{"formula": "In2Mn2LaB", "sg": "P4/mmm", "xc": "PBEsol+DMFT", "maximum long-time d-shell magnetic moment in the paramagnetic phase [μ_B]": 2.731, "max. d-shell μ_inst [μ_B]": 3.109}